Computed values

| formula | symmetry | case | functional | remark | result |
|---|---|---|---|---|---|
| polar o-Hf0.5Zr0.5O2 with 12.5% of the cations replaced by Tb and 3.12% of the O sites left vacant as compensation | - | unstressed, disorder represented by a single Hf14Zr14Tb4O62 quasirandom cell | DFT-PBEsol | - | ε_r^S (static, mean) 25.8; static dielectric tensor component ε_11 at fixed strain, with 1 along the long axis a 21.9; ε_b at fixed strain (static) 26.1; static dielectric constant along the polar c axis at fixed strain 29.4 |
| the gas-phase dissociative ionization e⁻ + (CF3CO)2O → CF3C(O)OC(O)CF2 + F⁺ + 2 e⁻ | - | parent molecule: trifluoroacetic anhydride | B2GP-PLYP-D3(BJ)//ωB97X-D3(BJ) | this method's mean absolute error is over its lab check's limit | thermodynamic threshold energy at 0 K 22.23 eV |
| clean Ru(0001) | - | reaction SiH3(NiPr2) → SiH2(NiPr2)* + H* (SiH3(NiPr2) = (diisopropylamino)silane) at a full inhibitor layer of (dimethylamino)trimethylsilane (bound by SiMe3(NMe2) → SiC5H14N* + ½ H2; 1.9 per nm²), lateral cell area: 1.57 nm² | r2SCAN+rVV10 | other bonds change too; the inhibitors move aside, over an unknown barrier | Bader atomic charge of the Ru atom taking part in the reaction, at the transition state -0.09 e; Bader atomic charge of the Si atom taking part in the reaction, at the transition state 1.66 e; Bader atomic charge of the H atom taking part in the reaction, at the transition state -0.20 e |
| monoclinic HfO2 | P21/c | interstitial Fe, charge +1, spin 3/2, about Ci symmetry, nucleus: Hf with 7 O at 2.04 to 2.24 Å, 3.8 Å from the atom with the most spin, mean of 2 alike | r2SCAN on HSE06 geometries | hardly checked against measurements for such a metal; the isotropic part lacks core polarization | isotropic component of the ¹⁷⁷Hf hyperfine tensor 1.82 MHz; ¹⁷⁷Hf dipolar HFC A_dip (A∥ = A_iso + 2A_dip) 0.21 MHz |
| polar orthorhombic (Pca21) ZrO2 with uncompensated vacancies on 3.12% of the O sites | - | (111) film at +2% biaxial strain, Zr32O62 cell | r2SCAN+rVV10 | - | mean q_B(Zr) 2.61 e; mean q_B(O) -1.35 e |
| GaEt3 adsorbed on hydroxylated wurtzite ZnO(0001), with 5.6 bridging OH per nm² | - | molecular adsorption, coverage 0.92 nm⁻² | HSE06-D3//r2SCAN+rVV10 | not checked against measurements; the slab has an unscreened polarization field; at best metastable, as a reacted form is lower in r2SCAN+rVV10; a bond of the surface opens | adsorption energy, defined as E(adsorbate/surface) − E(surface) − E(free adsorbate) -1.94 eV |
| gaseous AlMe2(SiH3) | - | - | PBE0-D3(BJ) | - | permanent dipole moment 1.33 D; orbital energy of the HOMO -7.12 eV; calculated HOMO/LUMO gap, ΔE_H-L 5.72 eV; E_ZPE 248.3 kJ mol⁻¹; S° at T = 298 K 398 J/(mol K); harmonic frequency of the mode with the highest IR intensity 740 1/cm |
| amorphous InGaZnO_x (In/Ga/Zn molar ratio 4/1/1) | - | O atom (of a hydroxyl; neighbours In at 2.24 Å (which has 6 O), In at 2.25 Å (6 O), In at 2.46 Å (5 O); H at 0.972 Å; 0.97 Å from the defect) at an O vacancy holding two H (charge +2; as one H on metal and a hydroxyl; the missing O was bonded to 4 In; nearest metals In at 2.1 Å, In at 2.2 Å, In at 2.3 Å, In at 2.7 Å and In at 3.6 Å) | LAK ΔSCF on r2SCAN geometries | a learned potential made the glass; includes a lasting rearrangement of the glass; without the cell's charged background, about 0.2 eV higher per unit of positive charge | O 1s core-level shift (CLS) from the mean O binding energy in the pristine film 1.96 eV |
| the reaction CCCCC* → CCC* + C2* on Si-terminated tetragonal MoSi2(112) | - | - | optB88-vdW//rev-vdW-DF2 | not checked against measurements; the surface itself rearranges | ΔE of reaction with adsorbates at infinite separation 0.72 eV |
| monoclinic InGaZnO4 (indium gallium zinc oxide) | P2/m | F interstitial defect complexed with N on the O site (F_{i}–N_{O}), cation-ordered structure, lowest-energy configuration for each charge state | DFT-r2SCAN | the pair may not be bound; not checked against measurements | lowest eigenvalue of the elastic dipole tensor in charge state -2, with the Fermi level at the VBM (positive for lattice expansion) 2.3 eV; elastic dipole tensor, middle principal component, q = -2, E_F at VBM, positive if the defect expands the lattice 10.7 eV; highest elastic dipole principal value for the defect with charge -2, Fermi level at the top of the valence band (expansion positive) 15.1 eV |
| aqueous conversion of [Ni(C2H6O7P2)(H2O)4] (octahedral, triplet, ligand bound by 2 phosphoryl O, protonated at alcohol O and phosphoryl O ×2) to [Ni(C2H6O7P2)(H2O)3] (octahedral, triplet, ligand bound by 1 alcohol OH and 2 phosphoryl O, protonated at coordinated alcohol O and phosphoryl O ×2) | - | balanced by liquid water; ligand, in any protonation state: 1-hydroxyethane-1,1-diphosphonate | PBE0-D3(BJ)/SMD//B3LYP-D4 with no outer waters | not checked against measurements | ΔG° at 25 °C 9.7 kJ mol⁻¹ |
| amorphous In-Zn oxide (In:Zn = 1:2) | - | In atom (neighbours O at 2.06, 2.23, 2.23, 2.25, 2.26 and 2.38 Å; nearest metal Zn at 3.00 Å; 2.68 Å from the defect) at interstitial H (charge 0; as H on metal; nearest metals Zn at 1.7 Å, Zn at 1.8 Å, In at 2.3 Å, In at 2.7 Å and Zn at 3.5 Å) | LAK on r2SCAN geometries | a learned potential made the glass; this form is never the stable one in HSE06 | s-like net spin within the atom's PAW radius -0.002 electrons; n_p↑ − n_p↓ within the atomic PAW sphere -0.002 electrons; d-projected spin population within the atomic PAW sphere -0.001 electrons |
| an isolated pair of neutral Li and Y atoms | - | lowest electronic state found, positive if the Y end is positive | scalar-relativistic r2SCAN | - | dipole moment function μ(R) at R = 1.4 Å 1.81 D; dipole moment function μ(R) at R = 1.5 Å 1.30 D; dipole moment function μ(R) at R = 1.6 Å 0.80 D; dipole moment function μ(R) at R = 1.8 Å -0.04 D; dipole moment function μ(R) at R = 2 Å -0.52 D; dipole moment function μ(R) at R = 2.2 Å -0.80 D |
| hydroxylated monoclinic ZrO2(-111) surface (4.5 bridging OH/nm²) | - | C atom (in C6H13S; bonded to 3 H and C) of reacted HexSH (split into C6H13S (on Zr) and H (on O)), θ = 0.75 nm⁻² | r2SCAN on r2SCAN+rVV10 geometries | other products may be lower | Bader effective charge of carbon in the ground state 0.05 e; final-state partial charge on C from Bader analysis, including the charge of the core hole -1.08 e; Bader electrons gained by the adsorbate upon core-hole creation (overestimates the charge transfer) 0.08 |
| wurtzite AlN | P63mc | K on Al's site, charge -2, no free-carrier scattering, averaged over directions | PBEsol (partly with r2SCAN force constants) + T-matrix and Boltzmann transport | the same calculation in r2SCAN missed its lab check on dopants that give free carriers; the defect's scattering is probably a little low | lattice thermal conductivity (LTC) with 1 × 10^17 defects/cm^3 at T = 300 K 311 W/(m K); lattice component of the thermal conductivity at 300 K with 1 × 10¹⁸ defects per cm³ 298 W/(m K); 300 K lattice thermal conductivity at a defect density of 1E19 cm-3 234 W/(m K); κ_ph (T = 300 K, N_def = 1 × 10²⁰ cm⁻³) 111 W/(m K); lattice thermal conductivity κ_L (300 K, 1e21 defects/cm³) 34.1 W/(m K) |
| breaking of the Al-O bond in a cluster model of Al2O3, AlF2(H2O)-OAl(OH)2(H2O), by HF with H3O⁺ participation in the aqueous phase | - | 1 M pre-complexed etchant, +3 explicit H2O, new metal-ligand bond forms first | B3LYP-D4/C-PCM | this method missed its lab check; the metal has fewer neighbors than in many solids, so may react far more easily than its film; the metal may hold too few waters; ωB97M-V's barriers on metals are below measured ones; forms with a further bridge, which can be much lower, were left out | free-energy increase ΔG at 25 °C between the two states identified by ωB97M-V as setting the barrier 27.7 kJ mol⁻¹ |
| Sr-doped monoclinic Hf0.5Zr0.5O2 (P21/c) with Sr on 3.12% of cation sites and charge-compensating vacancies on 1.56% of O sites | - | epitaxially strained to the (111) plane of the polar phase at -1% biaxial strain, in its own lowest-energy orientation, single Zr16Hf15SrO63 SQS | r2SCAN+rVV10 | the monoclinic phase is strongly distorted | theoretical density 7.765 g/cc; effective frequency of the polar phonons 273 1/cm |
| anation of aqueous [GaCl(H2O)5]²⁺ by Cl⁻ yielding [GaCl2(H2O)4]⁺ + H2O | - | - | ωB97M-V/SMD//B3LYP-D4 with 12 explicit outer waters | this method missed its lab check; the method's mean absolute error on like measurements is 1.8 log units | lg K for complex formation at 25 °C 0.3; standard molar Gibbs energy of reaction at 25 °C -1.6 kJ mol⁻¹ |
| β-Si3N4 | P6_3/m | La on the Si site (LaSi) | r2SCAN with HSE06 band edges | a further charge may be stable; this method missed its lab check | highest stable charge state 0.00 e; minimum stable charge state -1 e |
| W at the Σ11 (113)[1-10] STGB in bcc Mo | - | solute coverage of one atom per 0.99 nm² | DFT-r2SCAN | not checked against measurements | ΔE_seg,FS from substitutional bulk Mo, minimum-energy site on either fracture surface, negative if bound -0.01 eV |
| gas-phase electron-impact dissociative ionization e + BiI2 → BiI⁺ + I + 2e | - | - | CCSD(T)//ωB97X-D3(BJ) | not checked against measurements | thermodynamic threshold energy at 0 K 9.34 eV |
| a-In-Ga-O (cation ratio In:Ga = 2:1) | - | O atom (of a hydroxyl; neighbours Ga at 1.98 Å (which has 5 O), Ga at 2.10 Å (5 O), In at 2.14 Å (6 O); H at 1.005 Å; 1.01 Å from the defect) at interstitial H (charge +1; as a hydroxyl; nearest metals Ga at 2.5 Å, Ga at 2.6 Å, In at 2.7 Å, In at 2.8 Å and In at 2.9 Å) | HSE06 on r2SCAN geometries | such values missed their lab check; a learned potential made the glass | nuclear quadrupole coupling constant C_Q of ¹⁷O -4.35 MHz; η (EFG) 0.37 |
| gas-phase dissociative ionization e⁻ + GaH(OEt) → Ga(OEt) + H⁺ + 2 e⁻ | - | - | PBE0-D3(BJ)//ωB97X-D3(BJ) | not checked against measurements | thermodynamic threshold energy at 0 K 14.69 eV |
| Ga-doped anatase TiO2 (3 Ga substituting for Ti and 1 interstitial Ga per 12 formula units) | - | most stable configuration found, fully relaxed cell, P1 symmetry, ideal anatase axes with a ≤ b | DFT (LDA) | not checked against measurements | cell parameter a 3.780 Å; lattice constant b 3.803 Å; length of lattice vector c 9.412 Å; volume per formula unit 33.82 Å^3; maximum absolute deviation of the lattice angles α, β, γ from 90° 0.2 degrees |
| gas-phase reaction W(C6H6)2 → W(C6H6) + C6H6 | - | - | CCSD(T)//PBE0-D3(BJ) | not checked against measurements; a ground state's spin is unsure | enthalpy change for the reaction at 298 K 402.1 kJ mol⁻¹ |
| monoclinic ZrO2(010) sandwiched between TiN(001) electrodes with an excess of 5.5 O atoms/nm² | - | Ti on Zr's site (3.0 Å into the monoclinic ZrO2(010) from the electrode's outer plane; nearest its centre are Ti at 0.0 Å, O at 1.9 Å and O at 1.9 Å) in a stack | PBEsol on r2SCAN geometries | atoms' shifts narrowly missed their lab check; one small model of the interface | defect-induced chemical shift of the oxygen 1s binding energy (initial state, one atom, lower-valued of 2 environments at 1.9 Å from the defect centre) 0.22 eV; defect-induced initial-state O 1s binding-energy shift averaged over 2 atoms 1.9 Å from the defect center (higher-valued of 2 site types at that distance) 0.31 eV; average initial-state O 1s BE shift due to the defect for the 2 atoms in the lower-valued of 2 groups 2.1 Å from its center 0.00 eV; defect-induced ΔE_B(O 1s) (initial state, one atom 2.1 Å from the defect center, higher of 2 distinct values there) 0.05 eV; defect-induced Ti 2p BE shift in the initial-state approximation (one atom, 3.0 Å from the defect center) 0.03 eV; defect-induced O 1s BE shift in the initial-state approximation (one atom, 3.0 Å from the defect center) 0.00 eV |
| the gas-phase reaction SiH2Cl2 + H2O → SiHCl2(OH) + H2 | - | - | transition-state theory on ωB97M(2)//PBE0-D3(BJ) | not checked against measurements; the barrier from the reactants' complex may be much higher | log10 k_eff (s⁻¹) per molecule at 100 Pa co-reactant pressure and 200 °C -13.0; log10 k_eff (s⁻¹) per molecule at 100 Pa co-reactant pressure and 300 °C -10.2; log10 k_eff (s⁻¹) per molecule at 100 Pa co-reactant pressure and 400 °C -8.3 |
| gas-phase dissociation BMe2(NHMe) → BMe(NHMe) + CH3 | - | - | CCSD(T)//ωB97X-D3(BJ) | not checked against measurements | dissociation energy at 0 K 4.37 eV |
| bare InP(110) | - | reaction SiMe3(NMe2) → SiMe3* + NMe2* (dissociative adsorption), 1.47 nm² cell | r2SCAN+rVV10 | - | d(Si–P) at the TS (bond formed) 2.60 Å; d(N–In) at the TS (bond formed) 2.27 Å; transition-state interatomic distance of the Si–N bond broken in the reaction 2.09 Å; minimum possible magnitude of the imaginary frequency at the saddle point 69 1/cm |
| SiO2 (amorphous, OH surface density 4.1/nm²) | - | etch step (*O)3SiF + CH2F2(g) → (*O)2SiF2 + *OCH2F (CH2F2 breaking the Si-O back bond), Si site with initial bond lengths Si-F 1.58 Å and Si-O 1.60, 1.61, 1.63 Å, breaking the 1.63 Å bond, 1.45 nm² cell | transition-state theory on rev-vdW-DF2//r2SCAN+rVV10 | r2SCAN+rVV10 missed its lab check on barriers; a lower path may exist; one patch of a glass that a learned potential made; one site of one small amorphous model; the reference surface relaxed to a lower form; the surface is metastable, as it has a lower form | log base 10 of the number of barrier crossings per second per open site from the gas at 25 °C and 1 Torr -32.4; log base 10 of the number of barrier crossings per second per open site from the gas at 250 °C and 1 Torr -17.6; log base 10 of the number of barrier crossings per second per open site from the gas at 600 °C and 1 Torr -9.5; log10 of the elementary-step rate constant in s⁻¹ from the adsorbed state at T = 25 °C -27.4; log10 of the elementary-step rate constant in s⁻¹ from the adsorbed state at T = 250 °C -10.4; log10 of the elementary-step rate constant in s⁻¹ from the adsorbed state at T = 600 °C -1.4 |
| cubic GaP (gallium phosphide) | F-43m | tensile loading in the [111] direction, uniaxial stress state | RPBE | - | true stress at 14.2% elongation 12.5 GPa; true stress at 15% elongation 12.5 GPa; true stress at 16.2% elongation 12.1 GPa; true stress at 17.5% elongation 11.6 GPa |
| gas-phase reaction WHCl5 → WCl5 + H | - | - | a collision-limit estimate on PBE0-D3(BJ) | not checked against measurements; spin-orbit coupling is treated only roughly | log10 of an upper bound on the high-pressure rate constant in s⁻¹ at 200 °C 1.1; log10 of an upper bound on the high-pressure rate constant in s⁻¹ at 300 °C 3.7; log10 of an upper bound on the high-pressure rate constant in s⁻¹ at 400 °C 5.5 |